{"formula": "Ag2ZnSiO4", "sg": "#82", "case": "(100) slab", "xc": "r²SCAN", "surface formation energy [J/m²]": 0.91}
{"formula": "Bi3Cd5O12", "sg": "#189", "xc": "r²SCAN", "ΔHf [eV atom⁻¹]": -1.09}
{"formula": "La6As5Te", "sg": "#12", "case": "(131) slab", "xc": "GGA-PBEsol", "surface formation energy [J/m²]": 0.63}
{"formula": "Ba3SiO5", "sg": "#140", "case": "(301) slab", "xc": "r²SCAN", "remark": "may be polar", "surface formation energy [J/m²]": 0.89}